First-principles data

r²SCAN predicts that ZrAl3-type Pd3Tl (I4/mmm, no. 139) has a net magnetic moment μ of 0.0 μB per atom.
r²SCAN predicts that BaPd2Cd2 (P4/mmm) has a net magnetic moment μ of 0.0 μB per atom.
GGA-PBEsol predicts that LaPd7B2 (P-6m2) has a net magnetic moment μ of 0.0 μB per atom.
r²SCAN predicts that intermetallic CaY3 (Pm-3m, no. 221) has a net magnetic moment μ of 0.0 μB per atom.